Task: estimate the DFT-r2SCAN result for SrCaLaBiO6 in #7.
Answer: elastic constant (C46) 3.4 GPa

Task: estimate the DFT-r2SCAN result for WB4 in P63/mmc.
Answer: elastic constant (C11) 581 GPa, elastic constant (C12) 118 GPa, elastic constant (C13) 101 GPa, elastic constant (C33) 1019 GPa and elastic constant (C44) 175 GPa

Q: What does DFT-r2SCAN give for SrPdAl in #57?
A: The elastic constant (C44) is 54.4 GPa, the elastic constant (C55) is 24.6 GPa and the elastic constant (C66) is 16.2 GPa.

Q: What does DFT-r2SCAN give for Mg8In2Sn in #12?
A: The elastic constant (C46) is -0.1 GPa.

Q: What does DFT-r2SCAN give for Rh3Zn2Si in #65?
A: The elastic constant (C44) is 102 GPa, the elastic constant (C55) is 100 GPa and the elastic constant (C66) is 87.9 GPa.

Task: estimate the DFT-r2SCAN result for BaHo2O4 in #62.
Answer: elastic constant (C11) 201 GPa, elastic constant (C12) 74.1 GPa, elastic constant (C13) 83.7 GPa, elastic constant (C22) 273 GPa, elastic constant (C23) 90.5 GPa and elastic constant (C33) 213 GPa

Q: What does DFT-r2SCAN give for monoclinic indium vanadate in #12?
A: The elastic constant (C11) is 190 GPa, the elastic constant (C12) is 118 GPa, the elastic constant (C13) is 88.6 GPa, the elastic constant (C22) is 183 GPa, the elastic constant (C23) is 84.5 GPa and the elastic constant (C33) is 232 GPa.

Task: estimate the DFT-r2SCAN result for Sr3AgAu3 in #12.
Answer: elastic constant (C44) 22.4 GPa, elastic constant (C55) 22.4 GPa, elastic constant (C66) 21.4 GPa, elastic constant (C15) 0.8 GPa, elastic constant (C25) 6.6 GPa and elastic constant (C35) 2.0 GPa

Q: What does DFT-r2SCAN give for MgCr2Pd8 in #12?
A: The elastic constant (C46) is 1.8 GPa.

Task: estimate the DFT-r2SCAN result for Au8Al2Ge in #12.
Answer: elastic constant (C46) -3.2 GPa

Task: estimate the DFT-r2SCAN result for MnSiB in #11.
Answer: elastic constant (C44) 208 GPa, elastic constant (C55) 187 GPa, elastic constant (C66) 155 GPa, elastic constant (C15) -17.0 GPa, elastic constant (C25) 0.6 GPa and elastic constant (C35) -9.2 GPa

Q: What does DFT-r2SCAN give for Hf2GeSi in #38?
A: The elastic constant (C11) is 238 GPa, the elastic constant (C12) is 131 GPa, the elastic constant (C13) is 75.5 GPa, the elastic constant (C22) is 233 GPa, the elastic constant (C23) is 70.9 GPa and the elastic constant (C33) is 328 GPa.

Task: estimate the DFT-r2SCAN result for AgCrHfS4 in Cm.
Answer: elastic constant (C11) 52.4 GPa, elastic constant (C12) 25.9 GPa, elastic constant (C13) 51.4 GPa, elastic constant (C22) 141 GPa, elastic constant (C23) 40.4 GPa and elastic constant (C33) 104 GPa

Task: estimate the DFT-r2SCAN result for ScPdZnIn in #216.
Answer: elastic constant (C11) 122 GPa, elastic constant (C12) 101 GPa and elastic constant (C44) 63.9 GPa

Task: estimate the DFT-r2SCAN result for Ru2Sn3 in #116.
Answer: elastic constant (C11) 214 GPa, elastic constant (C12) 134 GPa, elastic constant (C13) 94.2 GPa, elastic constant (C33) 195 GPa, elastic constant (C44) 71.4 GPa and elastic constant (C66) 87.2 GPa

Task: estimate the DFT-r2SCAN result for Mn3CrSe6 in #146.
Answer: elastic constant (C11) 112 GPa, elastic constant (C12) 53.7 GPa, elastic constant (C13) 54.5 GPa, elastic constant (C33) 105 GPa, elastic constant (C44) 28.8 GPa and elastic constant (C14) -0.9 GPa

Q: What does DFT-r2SCAN give for La2ScAl2 in #127?
A: The elastic constant (C11) is 72.2 GPa, the elastic constant (C12) is 35.5 GPa, the elastic constant (C13) is 39.0 GPa, the elastic constant (C33) is 82.7 GPa, the elastic constant (C44) is 40.9 GPa and the elastic constant (C66) is 25.7 GPa.

Task: estimate the DFT-r2SCAN result for CaLaMg4 in #216.
Answer: elastic constant (C11) 56.0 GPa, elastic constant (C12) 23.8 GPa and elastic constant (C44) 28.0 GPa

Q: What does DFT-r2SCAN give for kolbeckite (ScPO4·2H2O)?
A: The elastic constant (C46) is -0.7 GPa.

Task: estimate the DFT-r2SCAN result for InGa2AlS6 in #15.
Answer: elastic constant (C44) 49.0 GPa, elastic constant (C55) 41.7 GPa, elastic constant (C66) 28.1 GPa, elastic constant (C15) 7.9 GPa, elastic constant (C25) 14.5 GPa and elastic constant (C35) -15.5 GPa

Task: estimate the DFT-r2SCAN result for IrP3O9 in Cc.
Answer: elastic constant (C44) 55.8 GPa, elastic constant (C55) 46.5 GPa, elastic constant (C66) 55.9 GPa, elastic constant (C15) -20.3 GPa, elastic constant (C25) 7.0 GPa and elastic constant (C35) 3.2 GPa

Q: What does DFT-r2SCAN give for La2ZnPdO6 in #148?
A: The elastic constant (C15) is 13.9 GPa.

Q: What does r2SCAN+rVV10 give for ZrSeS2 in #11?
A: The elastic constant (C46) is 1.0 GPa.

Task: estimate the DFT-r2SCAN result for ErAu2 in I4/mmm.
Answer: elastic constant (C11) 148 GPa, elastic constant (C12) 97.1 GPa, elastic constant (C13) 85.0 GPa, elastic constant (C33) 225 GPa, elastic constant (C44) 38.5 GPa and elastic constant (C66) 78.2 GPa